Task: estimate the r2SCAN result for a Mg-for-Pb substitution (site 1 of 2) in Pb3O4 in No. 55 (substituted fraction x = 1/12).
Answer: substitutional energy -0.97 eV

Q: What does r2SCAN give for the (110) surface of β-RbCrCl3 in C2/m (12.0 Å film) (remark: not the ground state)?
A: The magnetization M is 0.80 μB/atom.

Q: What does PBEsol give for a S-for-P substitution in Nb4InC2P in No. 187 (substituted fraction x = 1/4)?
A: The density of electronic states g(E) within roughly 0.4 eV on either side of the Fermi level is 0.407 states/eV per atom.

Q: What does BLYP give for a (001) slab of WPt12 in No. 204 (7.4-Å-thick slab)?
A: The work function Φ is 5.25 eV.

Q: What does r²SCAN+SOC give for YbAl2Ge2 in No. 164?
A: The ΔHf is -0.50 eV per atom.

Task: estimate the PBEsol result for Ni6MnFe5 in No. 8.
Answer: mean interatomic distance between iron and its 12 nearest neighbouring atoms 2.490 angstrom and mean interatomic distance between manganese and its 12 nearest neighbouring atoms 2.496 angstrom

Task: estimate the PBEsol result for a (010) slab of ScBiSe3 in No. 11 (7.9-Å-thick slab).
Answer: ionization potential 5.56 eV

Task: estimate the PBEsol result for neutral interstitial B in Sc2Rh5P2 in No. 123 (36-site supercell).
Answer: density of electronic states g(E) within roughly 0.4 eV on either side of the Fermi level 0.479 states/eV per atom

Task: estimate the PBEsol result for a (010) slab of Pt3Ni4 in No. 71 (8.9-Å-thick slab).
Answer: γ_surf 2.46 J/m^2

Task: estimate the HSE06 result for YbRhIn5 in No. 123 (remark: doubtful).
Answer: density of electronic states g(E) within roughly 0.4 eV on either side of the Fermi level 0.331 states/eV per atom

Task: estimate the PBEsol result for the (001) surface of NiB in Cmcm (8.9 Å film).
Answer: work function Φ 5.27 eV

Task: estimate the r2SCAN result for a Nb-for-W substitution in TiWO5 in No. 25 (doped with 12.5% niobium).
Answer: calculated largest energy gap near the Fermi level 0.795 eV and calculated E_gap (HOMO-LUMO) 0.000 eV